Calculated properties

Q: What does LC-ωPBE-D3(BJ)/SMD//B3LYP-D4 give for aqueous Ge–Ge bond scission in the Ge model cluster Ge(GeH$_{3}$)(OH)F–GeH$_{3}$ by HF (extra explicit waters: 3, etchant: 1 M, mechanism: associative) (remark: this method missed its lab check)?
A: The Gibbs free energy of the reactant complex relative to the separated reactants at 25 °C is 22.4 kJ/mol, the ΔG of the first intermediate (adduct) vs. separated reactants at 25 °C is 36.2 kJ/mol, the ΔG(separated reactants → TS2) for Ge–Ge bond cleavage at 25 °C is 158.2 kJ/mol, the Gibbs free energy change at 25 °C from the separated reactants to the second intermediate, with the bond broken and a new group bonded to the central atom is 144.4 kJ/mol and the ΔG of the product complex vs. separated reactants (25 °C) is 5.3 kJ/mol.

Task: estimate the RPBE result for Mg in fcc Rh (at the Σ3 (112)[1$\bar{1}$0] STGB) (solute coverage 1.41 atoms/nm²) (remark: the same calculation in r2SCAN missed its lab check).
Answer: segregation energy at the most favorable segregation site, referenced to the lowest-energy bulk Rh site (negative means segregation is favorable) -0.20 eV

Task: estimate the PBEsol on HSE06 geometries result for Cl on C's site next to Ti on Si's site in 4H-SiC (P63mc) (4H polytype, charge +2, spin 1/2, on the quasi-cubic site of C and the quasi-cubic site of Si, about Cs symmetry, nucleus: C with 3 Si at 1.82 to 1.85 Å and 1 Ti at 2.03 Å, 2.03 Å from the atom with the most spin, mean of 2 alike).
Answer: isotropic ¹³C hyperfine coupling constant -6.11 MHz, dipolar ¹³C hyperfine coupling constant T (A∥ = a$_{iso}$ + 2T) 2.60 MHz and spin density integrated over the atom's Voronoi cell 0.030 electrons

Q: What does r²SCAN+rVV10 give for EtSH adsorbed on β-Si3N4(10-10) with 4.5 NH2 and 4.5 NH per nm² (molecularly adsorbed at 0.76 per nm²)?
A: The deformation energy of the substrate is 0.07 eV, the adsorbate distortion energy is 0.01 eV, the adsorbate-surface interaction energy E$_{int}$ at the adsorbed geometry is -0.67 eV and the change in nonlocal dispersion energy on adsorption is -0.32 eV.

Task: estimate the r²SCAN on r²SCAN+rVV10 geometries result for the reaction Y-O + HBr → Y-Br + H-O of one molecule with one Y-O bond in amorphous Y2O3 (at one 2.45 Å bond picked as typical, with the attacked Y bonded to 7 O, and the leaving O to 4 Y at angles of 88°, 91° and 141° to the bond) (remark: the same calculation in r2SCAN+rVV10 missed its lab check on reaction energies; a learned potential made the glass; other bonds change too; the search is unsure in glasses with a metal; the molecule falls apart with no barrier; the attacked bond doesn't fully break).
Answer: ΔE$_{rxn}$ (vs. free molecule + empty glass, negative = favourable) -0.33 eV

Q: What does r²SCAN molecular dynamics give for the recoil ejection of Cu from the surface of initially adsorbate-free Cu(111) slab with H added at an areal density of 6.1 nm⁻² (kick along the outward normal to the Cu atom, which has 9 Cu-Cu and 2 Cu-H bonds to the surface and lies 0.94 Å below the highest atom, 0.66 nm² cell at 0 K, one trajectory after a recoil of 5.279 eV, the departing fragment being the kicked atoms with any ligands that hung on them, less any that have broken away)?
A: The sphere-projected magnetic moment of the leaving fragment at 13.99 fs is 0.00 μB, the sphere-projected magnetic moment of the leaving fragment at 27.19 fs is 0.00 μB, the sphere-projected magnetic moment of the leaving fragment at 40.39 fs is 0.00 μB, the sphere-projected magnetic moment of the leaving fragment at 55.79 fs is 0.00 μB, the sphere-projected magnetic moment of the leaving fragment at 73.39 fs is 0.00 μB and the sphere-projected magnetic moment of the leaving fragment at 99.79 fs is 0.00 μB.

Q: What does PBEsol ΔSCF on r²SCAN+rVV10 geometries give for an F atom (bonded to Pt of the surface; F-surface Pt 1.95 Å) of reacted ClF3 (split into ClF (on Pt) and 2 × F (on Pt)) on pristine Pt(111) (θ = 0.94 nm⁻²) (remark: not checked against measurements; other products may be lower)?
A: The ΔE$_{B}$(F 1s) + Φ(adsorbate-free surface), relative to the average over 3 F bonded to Cl in gaseous ClF$_{3}$ is -5.82 eV.

Task: estimate the r2SCAN meta-GGA result for CuZn (Pm$\bar{3}$m) ([111] tensile deformation with full transverse and shear relaxation) (remark: past the first instability in r2SCAN).
Answer: strain perpendicular to both the pulling direction and [1$\bar{1}$0] at 5% axial extension -1.0 %, strain perpendicular to both the pulling direction and [1$\bar{1}$0] at 7.5% axial extension -1.5 %, strain perpendicular to both the pulling direction and [1$\bar{1}$0] at 10% axial extension -2.1 %, strain perpendicular to both the pulling direction and [1$\bar{1}$0] at 12.5% axial extension -2.5 %, strain perpendicular to both the pulling direction and [1$\bar{1}$0] at 15% axial extension -3.1 % and strain perpendicular to both the pulling direction and [1$\bar{1}$0] at 17.5% axial extension -3.6 %

Q: What does r2SCAN meta-GGA give for polar Pca2₁ Hf$_{0.5}$Zr$_{0.5}$O$_{2}$ with cation-site Al and anion-site H fractions of 3.12% and 1.56% respectively (σ = 0, one Zr$_{16}$Hf$_{15}$AlO$_{63}$H SQS supercell, coherent polarization reversal with polar/spacer layer exchange) (remark: not checked against measurements; another path to the same state is lower)?
A: The polarization switching barrier is 76.3 meV per formula unit.

Task: estimate the r2SCAN meta-GGA result for decohesion between adjacent (110) planes in ScN (Fm$\bar{3}$m) (interlayer spacing 1.59 Å at the cut, mixed Sc/N termination on both faces) (remark: on a k-mesh that may miss the band edges).
Answer: computed E$_{g}$ (rigid opening δ = 0.15 Å) 0.32 eV, computed E$_{g}$ (rigid opening δ = 0.3 Å) 0.33 eV, computed E$_{g}$ (rigid opening δ = 0.45 Å) 0.32 eV, computed E$_{g}$ (rigid opening δ = 0.6 Å) 0.31 eV, computed E$_{g}$ (rigid opening δ = 0.8 Å) 0.30 eV and computed E$_{g}$ (rigid opening δ = 1.05 Å) 0.23 eV

Q: What does harmonic transition-state theory on r²SCAN+rVV10//rev-vdW-DF2 give for the reaction CH3C(CH2)OH* → CH3C(CH)OH* + H* on Al/Cu-terminated η2-CuAl(001) (axes b < c < a) (remark: the same calculation in rev-vdW-DF2 missed its lab check on barriers)?
A: The log10 of the rate constant of the forward reaction in s⁻¹ at 200 °C is -2.2, the log10 of the rate constant of the forward reaction in s⁻¹ at 300 °C is 0.6, the log10 of the rate constant of the forward reaction in s⁻¹ at 400 °C is 2.7, the log10 of the reverse rate coefficient in s⁻¹ per surface site at 300 °C, for unit coverages of the reacting species is 4.3 and the base-10 logarithm of the reactive sticking coefficient at 300 °C is -2.1.

Q: What does LAK on r²SCAN geometries give for an O atom (bonded to 3 In at 2.05 to 2.08 Å) in amorphous In2O3 (defect-free, quenched sample 7) (remark: such values missed their lab check; a learned potential made the glass)?
A: The nuclear quadrupole coupling constant C_Q of ¹⁷O is 5.37 MHz.

Task: estimate the PBEsol ΔSCF on r²SCAN+rVV10 geometries result for a surface Zn atom (bonded to 4 O; 1.1 Å below the adsorbate-free surface's top heavy atom) beside the adsorbed product of the step OH* + tBuOH → OtBu* + H2O on hydroxylated wurtzite ZnO(0001) surface with 5.6 OH per nm² in bridge sites (θ = 0.92 nm⁻²) (remark: the slab has an unscreened polarization field; the slab's own field lowers the top's lines by roughly 0.2 eV against the substrate's; its calibration, in a metal, may not carry over; the product may have lower forms).
Answer: BE(Zn 2p3/2) relative to E$_{vac}$ of the surface prior to adsorption (single-line experimental calibration) 1024.44 eV

Q: What does r2SCAN meta-GGA give for BeO (P6$_{3}$mc) (hexagonal wurtzite, tensile loading parallel to [2$\bar{1}$$\bar{1}$0], cell otherwise free to deform) (remark: this method missed its lab check; in r2SCAN an instability sets in before the peak)?
A: The ideal tensile strength σ$_{ideal}$ at the first Cauchy stress maximum is 45.7 GPa and the ideal strength normalized by Young's modulus is 0.111.

Q: What does r2SCAN meta-GGA give for PtAl$_{2}$ (Fm$\bar{3}$m) (CaF2 prototype, biaxial strain ε$_{xx}$ = ε$_{yy}$ > 0 with σ$_{zz}$ = 0, z normal to (111))?
A: The interatomic distance of the Al-Al neighbours stretched most by the load at 0% biaxial strain is 2.949 Å, the interatomic distance of the Al-Al neighbours stretched most by the load at 0.8% biaxial strain is 2.976 Å, the interatomic distance of the Al-Al neighbours stretched most by the load at 2% biaxial strain is 3.017 Å, the interatomic distance of the Al-Al neighbours stretched most by the load at 4% biaxial strain is 3.083 Å and the interatomic distance of the Al-Al neighbours stretched most by the load at 6% biaxial strain is 3.146 Å.

Q: What does PBEsol on HSE06 geometries give for the hydrogen–nitrogen complex (H$_\text{i}$–N$_\text{P}$) in InP (charge 0, spin 1/2, about C3v symmetry, nucleus: In with 1 H at 2.32 Å and 3 P at 2.55 Å, with the most spin) (remark: the isotropic part lacks core polarization)?
A: The A$_{iso}$(¹¹⁵In) is 1604 MHz and the axial component of the ¹¹⁵In hyperfine tensor, (A∥ − a$_{iso}$)/2 is 109 MHz.

Q: What does LAK on r²SCAN geometries give for AlP:O (F-43m, N_O = 3.8×10²⁰ cm⁻³, 1.56% of P sites) (periodic dopant array, charge state q = 0, cell fixed to the undoped r2SCAN lattice, local symmetry 3m, no SOC) (remark: not checked against measurements)?
A: The computed average majority-spin in-gap impurity band energy relative to the VBM is 1.44 eV, the computed in-gap impurity band minimum above the VBM (majority spin) is 1.30 eV, the computed energy from the top of the valence band to the top of the majority-spin impurity band within the bandgap is 1.49 eV, the proportion of majority-spin in-gap impurity band states occupied by electrons is 100 %, the O site-projected character of the majority-spin impurity band (IB) within the bandgap is 13 % and the weight on the first coordination shell of O of the majority-spin impurity band (IB) within the bandgap is 38 %.

Task: estimate the r²SCAN-D4//ωB97X-D3(BJ) result for the vapor-phase protolysis Ir(hfac)(CO)2 + HI -> IrI(CO)2 + Hhfac (Hhfac: hexafluoroacetylacetone (enol), hfac: hexafluoroacetylacetonate) (remark: the same calculation in ωB97M-V missed its lab check on activation energies; a far lower saddle may exist).
Answer: singlet TS enthalpy at 298 K with respect to the isolated reactants (step 2 of 2) 15.7 kJ/mol

Q: What does r2SCAN meta-GGA give for the nitrogen–hafnium complex (N$_\text{O}$–Hf$_\text{Al}$) in α-Al$_{2}$O$_{3}$ (R$\bar{3}$c) (net charge 0 e)?
A: The average net Bader charge of 2 aluminum atoms at a distance of 2.2 Å from the defect centre is 2.50 e, the average net Bader charge of 3 oxygen atoms at a distance of 2.2 Å from the defect centre is -1.58 e, the Bader charge of one O atom 2.3 Å from the defect center is -1.56 e, the Bader charge of one Al atom 2.6 Å from the defect center is 2.49 e, the Bader charge of one O atom 2.8 Å from the defect center is -1.68 e and the Bader charge of one O atom 3.0 Å from the defect center is -1.58 e.

Task: estimate the r²SCAN + one-dimensional multiphonon theory with HSE06 coupling result for the fluorine–fluorine complex (F$_\text{i}$–F$_\text{i}$) in InGaZnO$_{4}$ (P2/m) (cation-ordered cell, M = 1 μB at charge -1, M = 0 μB at charge -2, metastable structure in charge state -2) (remark: one charge is never the lowest (negative U); other routes probably dominate; such values missed their lab check badly, and real capture can be far faster).
Answer: direct non-radiative multiphonon capture cross-section for electrons at 300 K, defect initially in charge state -1 3.2e-18 cm²

Q: What does r²SCAN+rVV10 give for a rearranged OH-bearing amorphous Ta$_{2}$O$_{5}$ slab with 0.8 Br atoms per nm² in place of OH (simulation cell with a 1.27 nm² cross-section parallel to the surface) (remark: one patch of a glass that a learned potential made; the starting surface has a lower form)?
A: The avg. Bader partial charge, added Br on 1 Ta is -0.64 e and the d(Br-Ta), mean for added Br bonded to 1 Ta is 2.622 Å.

Task: estimate the r²SCAN+rVV10 result for the etch step (*Si)(*SiH)2SiI + HI(g) → (*Si)(*SiH)SiI2 + *SiH2 (HI breaking the Si-Si chain bond) on Si(110) with a monolayer of H (one on each outermost Si atom) (computational cell spanning 1.25 nm² in the surface plane) (remark: not checked against measurements).
Answer: reactant adsorption energy (negative if bound) -0.21 eV, reaction energy from separated reactants to product 1.71 eV and energy change on forming the product from the separated reactants at the most favourable site identified 1.53 eV

Task: estimate the r²SCAN+rVV10 result for the band of the rock of CH3 bonded to Si (mixed with the antisymmetric Si-C stretch of CH3 bonded to Si; the 2nd highest in wavenumber of 3 such; 2 modes per cell) at the reacting site after the step N-H* + SiMe3(NMe2) → N-SiMe3* + HNMe2 on GaN(10$\bar{1}$0) with all Ga on-top sites singly occupied by NH$_{2}$ and all N on-top sites by H (cell covering 1.0 square nanometres) (remark: not checked against measurements; the product may have lower forms).
Answer: infrared intensity per cell for polarization perpendicular to the surface 4.4 km/mol

Task: estimate the r²SCAN+rVV10 result for Sn_3/ML-WS$_{2}$ (ML = monolayer) (lowest-energy structure found, unreacted with the surface) (remark: this method missed its lab check).
Answer: energy gain per atom on clustering of isolated adatoms (positive if clustering is favorable) 1.18 eV, energy to remove one atom from the cluster as an isolated adatom 1.92 eV and mean adsorption energy per atom relative to free atoms (positive = exothermic) 2.20 eV